DFT results

1. melt-quenched amorphous InGaZnO₄ (quench rate 270 K/ps), O atom (bonded to 1 In, 1 Ga and 1 Zn; 2.79 Å from the defect) at interstitial H (charge +1; as a hydroxyl; nearest metals Zn at 2.4 Å, In at 2.6 Å, Ga at 2.6 Å, In at 2.8 Å and In at 2.9 Å): DFT (r2SCAN) (remark: such values missed their lab check; a learned potential made the glass) quadrupole coupling C_Q of ¹⁷O 5.39 MHz, field-gradient asymmetry η 0.84